Calculated properties

ZnAlSbTe (R3m, No. 160) | PET-OMAD-S (machine-learned potential) | E_f -0.26 eV atom⁻¹
CoCu₃Ni (Cm, No. 8) | r2SCAN+rVV10 | volume 11.1 Å³ per atom